HSE06//r2SCAN+rVV10 gives the reaction NH2(surface) + HF(g) → F(surface) + NH3(g) on β-phase Si₃N₄(0001) with 6.0 nm⁻² NH₂ and 6.0 nm⁻² NH, with 4.0 nm⁻² NH₂ exchanged for F (1.50 nm² cell) (remark: not checked against measurements) an average ΔE of reaction over the coverage range from zero to the present coverage of -1.07 eV and a mean ΔE_rxn from 2.0 nm⁻² up to this coverage of -1.03 eV.
HSE06//r2SCAN+rVV10 predicts that the reaction H(surface) + 1/2 Br2(g) → Br(surface) + 1/2 H2(g) on Si(100)-(2×1), with one H on each dimer atom, after replacing 3.4 H per nm² by Br (1.18 nm² cell) (remark: r2SCAN+rVV10 missed its lab check on metals) has an average ΔE of reaction over the coverage range from zero to the present coverage of -1.25 eV.
rev-vdW-DF2//r2SCAN+rVV10 predicts that the reaction 1/2 I2(g) → I(surface) on initially bare Ir(111), after adsorbing 7.9 I per nm² (0.76 nm² cell) (remark: r2SCAN+rVV10 missed its lab check) has an average ΔE of reaction over the coverage range from zero to the present coverage of -1.29 eV and a mean ΔE_rxn from 5.2 nm⁻² up to this coverage of -0.21 eV.
RPBE//r2SCAN+rVV10 predicts that the reaction 1/2 S2(g) → S(surface) on S adsorbed on clean Al(110), coverage 13.3 nm⁻² (0.90 nm² cell) (remark: r2SCAN+rVV10 missed its lab check; a rebuilt layer, which a real surface needn't reach) has an average ΔE of reaction over the coverage range from zero to the present coverage of -2.19 eV and a mean ΔE_rxn from 8.9 nm⁻² up to this coverage of -2.29 eV.
(RPA+rSE)@PBEsol//r2SCAN+rVV10 predicts that the reaction HCl(g) → HCl(surface, split or whole) on hydroxyl-terminated m-HfO₂ (1̄11), 2.3 terminal plus 2.3 bridging OH per nm², at a HCl coverage of 6.1 per nm² (1.31 nm² cell) (remark: not checked against measurements; rSE may overbind here) has an average ΔE of reaction over the coverage range from zero to the present coverage of -1.22 eV.
r2SCAN+rVV10 predicts that the reaction HBr(g) → HBr(surface, split or whole) on initially bare AlN(10-10), after adsorbing 4.3 HBr per nm² (0.93 nm² cell) (remark: not checked against measurements) has an average ΔE of reaction over the coverage range from zero to the present coverage of -3.59 eV and a mean ΔE_rxn from 3.2 nm⁻² up to this coverage of -3.61 eV.
RPBE//r2SCAN+rVV10 predicts that the reaction NH3(g) → N(surface) + 3/2 H2(g) on N adsorbed on clean Cu(100), coverage 3.9 nm⁻² (1.01 nm² cell) (remark: r2SCAN+rVV10 missed its lab check) has an average ΔE of reaction over the coverage range from zero to the present coverage of 1.65 eV.
HSE06//r2SCAN+rVV10 predicts that the reaction HF(g) → HF(surface, split or whole) on initially clean monoclinic ZrO₂(1̄11) with 0.8 HF per nm² adsorbed (1.33 nm² cell) (remark: not checked against measurements) has an average ΔE of reaction over the coverage range from zero to the present coverage of -1.78 eV.
rev-vdW-DF2//r2SCAN+rVV10 gives the reaction O(g) → O(surface) on O adsorbed on clean W(110), coverage 7.1 nm⁻² (0.85 nm² cell) (remark: r2SCAN+rVV10 missed its lab check) an average ΔE of reaction over the coverage range from zero to the present coverage of -7.42 eV.
r2SCAN+rVV10 predicts that the reaction HCl(g) → HCl(surface, split or whole) on 4H-SiC(0001), with one H on each top Si atom, after adsorbing 1.0 HCl per nm² (0.98 nm² cell) (remark: this method missed its lab check on metals; a rebuilt layer, which a real surface needn't reach; on the hexagonally stacked one of this polytype's two terraces) has an average ΔE of reaction over the coverage range from zero to the present coverage of 0.36 eV.
r2SCAN+rVV10 gives the reaction HF(g) → HF(surface, split or whole) on fluorinated (0001)-oriented α-phase Al₂O₃ with 15.3 bridging F nm⁻², loaded with 2.9 HF nm⁻² (1.37 nm² cell) (remark: not checked against measurements; a rebuilt layer, which a real surface needn't reach) an average ΔE of reaction over the coverage range from zero to the present coverage of -0.64 eV and a mean ΔE_rxn from 1.5 nm⁻² up to this coverage of -0.73 eV.
HSE06//r2SCAN+rVV10 gives the reaction HCl(g) → HCl(surface, split or whole) on TiO₂(101) (anatase, initially bare) after HCl adsorption to a surface coverage of 0.9 per square nanometer (1.16 nm² cell) (remark: not checked against measurements) an average ΔE of reaction over the coverage range from zero to the present coverage of -0.79 eV.
HSE06//r2SCAN+rVV10 gives the reaction NH3(g) → N(surface) + 3/2 H2(g) on originally adsorbate-free Ge(100) with buckled dimer rows in p(2×2) order, with 6.3 N nm⁻² added by adsorption (1.28 nm² cell) (remark: r2SCAN+rVV10 missed its lab check on metals; a rebuilt layer, which a real surface needn't reach) an average ΔE of reaction over the coverage range from zero to the present coverage of 1.43 eV.
RPBE//r2SCAN+rVV10 predicts that the reaction HCl(g) → Cl(surface) + 1/2 H2(g) on initially bare NiAl(110), after adsorbing 13.0 Cl per nm² (0.92 nm² cell) (remark: r2SCAN+rVV10 missed its lab check; a rebuilt layer, which a real surface needn't reach) has an average ΔE of reaction over the coverage range from zero to the present coverage of -0.58 eV.
RPBE//r2SCAN+rVV10 predicts that the reaction O(surface) + 2 HBr(g) → 2 Br(surface) + H2O(g) on initially bare amorphous InGaZnO₄ surface after substitution of 2 Br for each of 0.9 O atoms per nm² (1.16 nm² cell) (remark: not checked against measurements; one patch of a glass that a learned potential made) has an average ΔE of reaction over the coverage range from zero to the present coverage of -2.58 eV.
RPBE//r2SCAN+rVV10 gives the reaction HF(g) → F(surface) + 1/2 H2(g) on F adsorbed on clean Mo(100), coverage 1.3 nm⁻² (0.79 nm² cell) (remark: r2SCAN+rVV10 missed its lab check; a rebuilt layer, which a real surface needn't reach; r2SCAN+rVV10's magnetism here may be an artefact) an average ΔE of reaction over the coverage range from zero to the present coverage of -1.38 eV.